DFT results

| Formula | Symmetry | Functional | Remark | Result |
|---|---|---|---|---|
| hexagonal TiSi<sub>2</sub>C<sub>3</sub> | #186 | PET-MAD-S 1.6 (machine-learned potential) | - | bulk modulus 190 GPa |
| MgCoO2 | Pmmm | MS2 | doubtful: it includes the strain energy of another functional's geometry | formation energy -1.94 eV per atom |
| orthorhombic Mg<sub>2</sub>GeZnO<sub>4</sub> | #38 | DFT-LDA | doubtful: it includes the strain energy of another functional's geometry | formation energy -1.99 eV per atom |
| hexagonal Mn<sub>3</sub>LaSi<sub>2</sub> | #191 | GGA-PBEsol | - | formation energy -0.40 eV per atom |